Simulation summary

Calculations on Al3As2Sb (space group P3m1, #156) with DFT (PBEsol) yield an a-axis length of 4.131 Å, a cell length c of 10.14 Å, a mass density of 3.908 g/cm^3, an average distance from each atom to its closest neighbor of 2.493 Å, a shortest As nearest-neighbour distance of 2.461 Å and a longest As–X distance (X = first-shell neighbor) of 2.505 Å.
With r2SCAN+D3(BJ), we obtain for InB3N3As (space group Pmm2, #25) a formation energy per atom of 0.00 eV per atom.
With DFT (PBE), we obtain for Hf4Zr3Mn (space group Pmm2, #25) a longest Hf–X distance (X = first-shell neighbor) of 3.240 Å.
With SevenNet-0 (machine-learned potential), we obtain for InGaSe3 (space group P63/mmc, #194) (lattice parameters set to InGaS3 values) a wavenumber of the lowest-lying optical phonon at the Brillouin zone centre (negative if imaginary) of -62.66 cm^-1.
Calculations on Sr2TiRuO6 (space group P4/mmm, #123) (biaxially strained by +2.4% in the (001) plane, cell otherwise fixed) with DFT (PBEsol) (remark: doubtful) yield a magnetic moment per atom of 0.06 μB/atom.
Calculations on Ge2ZrSnO6 (space group R3m, #160) ((10-10) biaxial strain, ε = -1%) with DFT-LDA yield an energy difference ΔE with respect to the unstrained lattice of 1.628 meV atom⁻¹ and a ⟨σ∥⟩ (tension positive) of -1.718 GPa.
With PET-OMat-S (machine-learned potential), we obtain for Ni2In-type FeNiGe (remark: not the ground state) a mean atomic volume of 12.1 Å3/atom.
With DFT (PBE), we obtain for Ni2Cu3 (space group C2/m, #12) a shortest Cu nearest-neighbour distance of 2.517 Å and a longest Cu–X distance (X = first-shell neighbor) of 2.557 Å.